Computed values

## Pd₂GeSi in #26, biaxial ε∥ = -1.5%, (001) plane
PET-OMAD-S (machine-learned potential) results
mean atomic volume: 15.0 Å³ per atom

## TiCoSi in P-62m, +1% biaxial strain in the (0001) plane
SevenNet-0 (machine-learned potential) results
remark: without LO-TO splitting
top zone-centre optical mode: 392 1/cm

## Nb₂VRu₃Si₃ in #38
SCAN results
DOS within ~0.2 eV of EF: 0.773 states/eV per atom

## Ag₅In₄Sn in #8
r2SCAN results
average distance from the Ag site to its first coordination shell: 2.989 Å

## KRbAu₂ in #225
r2SCAN results
computed lowest direct band-gap energy E_dir: 1.679 eV

## Pb₄S₃Se, two-dimensional structure
r²SCAN+rVV10 results
remark: doubtful
ionisation energy: 4.34 eV

## HfTi3Si4 in Pm
LDA results
ΔHf: -0.87 eV per atom

## AuCu4In3 in P-6m2
PET-OMat-S (machine-learned potential) results
remark: without LO-TO splitting
top zone-centre optical mode: 214 1/cm

## Ca7CoPt2O12 in C2
r2SCAN results
largest local magnetic moment (spin contribution): 2.640 Bohr magnetons

## SnBi₂Te₄, two-dimensional structure, fixed GeBi₂Te₄ cell
PBEsol results
remark: without LO-TO splitting
top zone-centre optical mode: 151 1/cm

## cubic K₂SnBr₆, biaxial ε∥ = -1%, (110) plane
PBE results
mean atomic volume: 35.1 Å³ per atom

## RbNaO in #129, at 3 gigapascals
PBEsol results
mean atomic volume: 19.6 Å³ per atom